Calculated properties

Formula	Space group	System	Theory	Remark	Result
Pb2ZrSnO6	R3m	-	DFT (PBEsol)	-	atomic volume 14 Å3/atom
rhombohedral titanium aluminum oxide TiAlO3	R3c, rhombohedral	-	SevenNet-l3i5 (machine-learned potential)	-	G_H 79.66 GPa; VRH-averaged elastic modulus E 212.1 GPa; single-crystal elastic constant C11 344.6 GPa; single-crystal elastic constant C12 183.7 GPa; single-crystal elastic constant C13 136.8 GPa; single-crystal elastic constant C33 296.8 GPa
EuLi2Ag3	Cmmm	-	SevenNet-0 (machine-learned potential)	-	atomic volume 21 Å3/atom
tetragonal cadmium indium selenide CdIn2Se4	P-42m, tetragonal	under biaxial strain of +1% in the (001) plane, other dimensions fixed	DFT-LDA	-	m_h* (harmonic average over directions) 0.740 m0
CuInSn	I4mm	-	WC	-	density of states within about 0.2 eV of the Fermi energy 0.419 states/eV per atom; Fermi velocity averaged over the Fermi surface 10.73 10⁵ m/s
trigonal CoPt2Ni intermetallic	P3m1, trigonal	biaxial ε_∥ = +3%, (0001) plane	DFT (PBEsol)	-	atomic volume 14 Å3/atom
orthorhombic GaInNSb	Pmm2, orthorhombic	-	r2SCAN+D3(BJ)	-	density of states within about 0.2 eV of the Fermi energy 0.269 states/eV per atom; Fermi velocity averaged over the Fermi surface 7.984 10⁵ m/s
Ga3P2Sb	P2/m	-	DFT-LDA	doubtful: it includes the strain energy of another functional's geometry	heat of formation 0.0 eV/atom
rhombohedral Ta2CSi	R-3m, rhombohedral	-	DFT (PBE)	-	atomic volume 14 Å3/atom
monoclinic potassium nickel iron oxide K4NiFe2O6	C2/m, monoclinic	-	PBE+U	-	unit-cell parameter a 9.140 angstrom; cell parameter along the b axis 6.226 angstrom; unit-cell edge length c 8.013 angstrom; β (conventional cell) 90.80 degrees
tetragonal strontium titanium tin oxide Sr2TiSnO6	P4/mmm, tetragonal	-	BLYP	-	theoretical direct gap E_g,dir 3.200 eV
rhombohedral AlBN2	R3m, rhombohedral	under biaxial strain of +2% in the (0001) plane, other dimensions fixed	r2SCAN meta-GGA	-	m_e* 0.42 m0